{"formula": "amorphous InGaZnO4 of low density (4.75 g/cm³)", "case": "Ga atom (bonded to 4 O; 2.20 Å from the defect) at an O vacancy holding one H (charge +1; as H on metal; the missing O was bonded to 1 In, 1 Ga and 1 Zn; nearest metals Zn at 1.8 Å, Ga at 2.2 Å, In at 2.2 Å, Ga at 3.2 Å and Zn at 3.7 Å)", "xc": "r2SCAN", "remark": "not checked against measurements; a learned potential made the glass; without the cell's charged background, about 0.2 eV higher per unit of positive charge; with the core hole its sign may differ", "Ga 1s binding energy shift without final-state effects, relative to the Ga average in the defect-free film [eV]": 0.69, "ΔEB(Ga 1s, initial state) with respect to the same site in the defect-free cell [eV]": 0.58}